Cr2 Na2 S6 Sb1 (C2/m) by r2SCAN + spin-orbit coupling -> orbital moment of Cr with magnetisation in the [1 0 −0.01] direction -0.018 μB, orbital moment μ_L of Cr for b-axis magnetisation -0.018 μB